CaNiO₆Te (0001) (#149), against: GaAs | band alignment (HSE06, as a correction to r2SCAN+U) (remark: a learned potential puts a cut that couldn't be used 0.20 J/m² lower) | limiting band-offset barrier for carriers from GaAs at the most stable face (HSE06): 0.61 eV